First-principles data

With r²SCAN+rVV10, we obtain for Au₂Sb₂Te (Cmc2₁, #36) an elastic constant (C11) of 102 GPa, an elastic constant (C12) of 63.2 GPa, an elastic constant (C13) of 59.9 GPa, an elastic constant (C22) of 95.2 GPa, an elastic constant (C23) of 62.4 GPa and an elastic constant (C33) of 93.3 GPa.

With r2SCAN meta-GGA, we obtain for PdY (Cmcm, #63) an elastic constant (C44) of 37.3 GPa, an elastic constant (C55) of 33.6 GPa and an elastic constant (C66) of 26.1 GPa.

With r2SCAN meta-GGA, we obtain for BiCs₂F₆Tl (Fm3̄m, #225) an elastic constant (C11) of 67.8 GPa, an elastic constant (C12) of 15.2 GPa and an elastic constant (C44) of 4.4 GPa.

With r²SCAN+rVV10, we obtain for AgBi₂Se₄ (C2/m, #12) an elastic constant (C11) of 66.4 GPa, an elastic constant (C12) of 37.1 GPa, an elastic constant (C13) of 33.8 GPa, an elastic constant (C22) of 88.6 GPa, an elastic constant (C23) of 32.3 GPa and an elastic constant (C33) of 44.2 GPa.

Calculations on B₄Mn₂V (Immm, #71) with r2SCAN meta-GGA yield an elastic constant (C11) of 606 GPa, an elastic constant (C12) of 135 GPa, an elastic constant (C13) of 93.4 GPa, an elastic constant (C22) of 453 GPa, an elastic constant (C23) of 113 GPa and an elastic constant (C33) of 578 GPa.

Calculations on C₁₅H₁₀BF₂NO (P1̄, #2) with r²SCAN+rVV10 yield an elastic constant (C11) of 17.7 GPa, an elastic constant (C12) of 8.9 GPa, an elastic constant (C13) of 8.9 GPa, an elastic constant (C22) of 33.9 GPa, an elastic constant (C23) of 9.6 GPa and an elastic constant (C33) of 32.5 GPa.

Calculations on ordered Y₂Te₀.₅Se₂.₅ (C2/m, #12) with r²SCAN+rVV10 yield an elastic constant (C46) of -6.8 GPa.

Calculations on MnNbO₆Zn₂ (P1, #1) with r²SCAN+U yield an elastic constant (C24) of 23.9 GPa, an elastic constant (C25) of -5.8 GPa, an elastic constant (C26) of 14.0 GPa, an elastic constant (C34) of 22.9 GPa, an elastic constant (C35) of -14.6 GPa and an elastic constant (C36) of 2.7 GPa.

With r2SCAN meta-GGA, we obtain for Fe₂LaSi₄Y (Pm, #6) an elastic constant (C44) of 76.1 GPa, an elastic constant (C55) of 66.8 GPa, an elastic constant (C66) of 67.9 GPa, an elastic constant (C15) of -9.1 GPa, an elastic constant (C25) of 18.8 GPa and an elastic constant (C35) of -17.8 GPa.

With r2SCAN meta-GGA, we obtain for Co₃TiZr₃ (C2/m, #12) an elastic constant (C46) of 0.7 GPa.

Calculations on TiNbSe4 (C2/m) with r²SCAN+rVV10 yield an elastic constant (C11) of 46.0 GPa, an elastic constant (C12) of 20.0 GPa, an elastic constant (C13) of 24.9 GPa, an elastic constant (C22) of 137 GPa, an elastic constant (C23) of 21.3 GPa and an elastic constant (C33) of 109 GPa.

With r2SCAN meta-GGA, we obtain for Al₄Pt₃Rh (R3, #146) an elastic constant (C15) of -0.1 GPa.

Calculations on GeMoO4 (I41md) with r²SCAN+U yield an elastic constant (C11) of 490 GPa, an elastic constant (C12) of 36.1 GPa, an elastic constant (C13) of 167 GPa, an elastic constant (C33) of 529 GPa, an elastic constant (C44) of 94.3 GPa and an elastic constant (C66) of 52.4 GPa.

With r²SCAN+rVV10, we obtain for Ba4GaAs4 (P42/nmc) an elastic constant (C11) of 60.0 GPa, an elastic constant (C12) of 38.8 GPa, an elastic constant (C13) of 22.9 GPa, an elastic constant (C33) of 71.4 GPa, an elastic constant (C44) of 15.3 GPa and an elastic constant (C66) of 28.2 GPa.

With r2SCAN meta-GGA, we obtain for Al₈GeIr₂ (C2/m, #12) an elastic constant (C46) of 0.5 GPa.

With r2SCAN meta-GGA, we obtain for AgC₃Ti₄ (P6₃/mmc, #194) an elastic constant (C11) of 370 GPa, an elastic constant (C12) of 110 GPa, an elastic constant (C13) of 71.5 GPa, an elastic constant (C33) of 288 GPa and an elastic constant (C44) of 48.9 GPa.

Calculations on CaMg₆Zn₂ (P4/mmm, #123) with r2SCAN meta-GGA yield an elastic constant (C11) of 46.5 GPa, an elastic constant (C12) of 39.6 GPa, an elastic constant (C13) of 35.8 GPa, an elastic constant (C33) of 57.8 GPa, an elastic constant (C44) of 30.7 GPa and an elastic constant (C66) of 37.0 GPa.

With r2SCAN meta-GGA, we obtain for Au₂RhTi (P4/nmm, #129) an elastic constant (C11) of 217 GPa, an elastic constant (C12) of 161 GPa, an elastic constant (C13) of 153 GPa, an elastic constant (C33) of 222 GPa, an elastic constant (C44) of 78.6 GPa and an elastic constant (C66) of 79.4 GPa.

With r2SCAN meta-GGA, we obtain for CuNNb₃ (Cmcm, #63) an elastic constant (C44) of 62.7 GPa, an elastic constant (C55) of 106 GPa and an elastic constant (C66) of 139 GPa.

With r2SCAN meta-GGA, we obtain for Cu₂S₃Sr₂ (C2/m, #12) an elastic constant (C11) of 76.1 GPa, an elastic constant (C12) of 34.0 GPa, an elastic constant (C13) of 23.6 GPa, an elastic constant (C22) of 137 GPa, an elastic constant (C23) of 17.9 GPa and an elastic constant (C33) of 75.7 GPa.

Calculations on Sb₄Sc₅Te (Immm, #71) with r²SCAN+rVV10 yield an elastic constant (C44) of 31.1 GPa, an elastic constant (C55) of 71.7 GPa and an elastic constant (C66) of 31.2 GPa.

Calculations on CuPS₃ (C2/m, #12) with r2SCAN meta-GGA (remark: elastically unstable) yield an elastic constant (C44) of -7.9 GPa, an elastic constant (C55) of 26.9 GPa, an elastic constant (C66) of 21.9 GPa, an elastic constant (C15) of -5.9 GPa, an elastic constant (C25) of 0.1 GPa and an elastic constant (C35) of 7.2 GPa.

With r2SCAN meta-GGA, we obtain for InPd₂RhSc₄ (R3̄m, #166) an elastic constant (C11) of 162 GPa, an elastic constant (C12) of 93.2 GPa, an elastic constant (C13) of 76.6 GPa, an elastic constant (C33) of 179 GPa, an elastic constant (C44) of 26.0 GPa and an elastic constant (C14) of -0.3 GPa.

With r²SCAN+rVV10, we obtain for rock-salt GdSb an elastic constant (C11) of 159 GPa, an elastic constant (C12) of 15.6 GPa and an elastic constant (C44) of 25.8 GPa.

Calculations on As₂Ta₅W (Immm, #71) with r2SCAN meta-GGA yield an elastic constant (C11) of 290 GPa, an elastic constant (C12) of 164 GPa, an elastic constant (C13) of 96.3 GPa, an elastic constant (C22) of 363 GPa, an elastic constant (C23) of 160 GPa and an elastic constant (C33) of 323 GPa.

Calculations on C12H8Eu2N4O14 (C2/c) with r²SCAN+rVV10 yield an elastic constant (C11) of 37.9 GPa, an elastic constant (C12) of 17.8 GPa, an elastic constant (C13) of 12.8 GPa, an elastic constant (C22) of 86.4 GPa, an elastic constant (C23) of 11.6 GPa and an elastic constant (C33) of 77.7 GPa.

With r2SCAN meta-GGA, we obtain for Y6SiSe5 (C2/m) an elastic constant (C11) of 136 GPa, an elastic constant (C12) of 41.7 GPa, an elastic constant (C13) of 56.1 GPa, an elastic constant (C22) of 135 GPa, an elastic constant (C23) of 57.1 GPa and an elastic constant (C33) of 119 GPa.

With r²SCAN+rVV10, we obtain for CaSnSr₂Te₄ (P2/m, #10) an elastic constant (C46) of 13.5 GPa.

Calculations on Au₂La₃Pd₄ (C2/m, #12) with r2SCAN meta-GGA yield an elastic constant (C46) of 8.1 GPa.

Calculations on CCuTi₃ (Cmcm, #63) with r2SCAN meta-GGA yield an elastic constant (C11) of 312 GPa, an elastic constant (C12) of 111 GPa, an elastic constant (C13) of 88.3 GPa, an elastic constant (C22) of 220 GPa, an elastic constant (C23) of 99.8 GPa and an elastic constant (C33) of 326 GPa.

With r²SCAN+U, we obtain for MoO₆TiZr (Pc, #7) an elastic constant (C44) of 103 GPa, an elastic constant (C55) of 102 GPa, an elastic constant (C66) of 208 GPa, an elastic constant (C15) of -8.1 GPa, an elastic constant (C25) of 2.2 GPa and an elastic constant (C35) of -0.7 GPa.

Calculations on C49 Si₂Zr with r2SCAN meta-GGA yield an elastic constant (C44) of 109 GPa, an elastic constant (C55) of 125 GPa and an elastic constant (C66) of 114 GPa.